Calculated properties

[r2SCAN] potassium metaarsenate (101) (P1̄): γ_surf = 0.2 J/m^2
[r2SCAN] Mg₂AuGa (P2₁/m): E_f = -0.4 eV/atom
[r2SCAN+rVV10] ZrOsH₃ (010) (Cmcm): work function = 3.6 eV
[r2SCAN] CeTeO5 (C2/c): position of the hole polaron level relative to the valence band edge = 0.99 eV, STH binding energy = 0.24 eV
[PBEsol] L21 Au₂ZrIn (110): γ_surf = 1.2 J/m^2
[r2SCAN] Ba₆Au₃Sb (100) (P2₁/m): γ_surf = 0.4 J/m^2
[r2SCAN+U+rVV10] Ni₂SbAsO₆ (101) (P1̄): γ_surf = 1.0 J/m^2
[G0W0 from r2SCAN] Ca3Sn2O7 (Cmc21): computed difference between the direct and fundamental G0W0 band gaps without excitonic effects = 0.06 eV
[RPBE] Ho₂NiAs₂ (P6₃/mmc) (remark: −3.46 eV on another face): RPBE-calculated ΔE_ads(O) − ΔE_ads(OOH) = -3.68 eV
[r2SCAN] Sc3Rh2Ga9 (Immm): volume per atom = 16 A^3/atom
[r2SCAN] DyBi₂O₄Br (P4/mmm): ρ = 8.65 g/cc, formation energy with respect to competing phases = -76 meV per atom
[r2SCAN] cubic niobium stannide (110) (remark: on the first side of (110), next to Nb): r2SCAN activation energy for dissociation of adsorbed H₂O = 0.24 eV, transition-state energy ETS for dissociative adsorption of H₂O (r²SCAN) = -0.894 eV, dissociative chemisorption energy of H₂O with fragments on neighbouring sites at the r²SCAN level = -3.20 eV